First-principles data

According to r²SCAN, hexagonal LiLaGe (lithium lanthanum germanide) [No. 186] has a bulk modulus K of 55 GPa.
According to r2SCAN+U, orthorhombic Mo2NF3 [No. 38] has a bulk modulus K of 132 GPa.
At the r²SCAN level, orthorhombic PaTiN3 (protactinium titanium nitride) [No. 62] shows a bulk modulus K of 245 GPa.
At the r²SCAN level, orthorhombic barium metasilicate (BaSiO3) [No. 19] shows a bulk modulus K of 61 GPa.
At the r2SCAN+U+rVV10 level, tetragonal Cu4PtO5 (copper platinum oxide) [No. 84] shows a bulk modulus K of 177 GPa.
According to r²SCAN, triclinic LiSc2Cr3O6(CO3)2 [No. 2] has a bulk modulus K of 85 GPa.
At the LAK level, Zn3Si7P6 [P-42m] shows a bulk modulus K of 92 GPa.
At the r²SCAN level, monoclinic Fe-Pd-Pt compound FePdPt [No. 12] shows a bulk modulus K of 205 GPa.